First-principles data

Q: What does PET-OMat-S (machine-learned potential) give for Ca3GeAs in Pm-3m?
A: The bulk elastic modulus is 33 GPa.

Task: estimate the DFT (PBEsol) result for CaAuSb in F-43m, cubic.
Answer: bulk elastic modulus 66 GPa

Task: estimate the DFT (PBEsol) result for ordered In0.75Ga0.25Sb in P-43m, cubic.
Answer: bulk elastic modulus 45 GPa

Task: estimate the DFT (PBEsol) result for ScInGaN3 in P3m1, trigonal (+0.75% (0001) biaxial strain).
Answer: bulk elastic modulus 194 GPa

Task: estimate the DFT (PBEsol) result for AlTiCN in R3m.
Answer: bulk elastic modulus 249 GPa

Task: estimate the DFT (r2SCAN) result for Cu2MoRu in P4/mmm.
Answer: bulk elastic modulus 227 GPa

Q: What does DFT (PBEsol) give for ordered SnSb0.5As0.5 in P4/mmm, tetragonal?
A: The bulk elastic modulus is 65 GPa.

Q: What does PET-OMAD-S (machine-learned potential) give for Mg3As2 in C2/m, monoclinic?
A: The bulk elastic modulus is 54 GPa.